Simulation summary

[DD-PBE0 on HSE06 geometries] HfZrO4 in Pc, Al on Hf's site next to Y on Hf's site, polar orthorhombic phase, Hf and Zr in alternate (001) planes, charge -1, spin 1/2, about C1 symmetry, nucleus: Zr with 7 O at 2.06 to 2.33 Å, 3.62 Å from the atom with the most spin (remark: this charge is never the stable one; the isotropic part is numerically unsure by about 3 MHz; the isotropic part lacks core polarization): isotropic ⁹¹Zr HFCC = 2.28 MHz
[PBEsol on HSE06 geometries] monoclinic ZrO₂ in No. 14, Hf_Zr-Ti_Zr complex, charge -1, spin 1/2, about C1 symmetry, nucleus: Zr with 7 O at 2.06 to 2.29 Å, 3.43 Å from the atom with the most spin (remark: hardly checked against measurements for such a metal; the isotropic part is numerically unsure by about 3 MHz; the isotropic part lacks core polarization): isotropic ⁹¹Zr HFCC = -5.20 MHz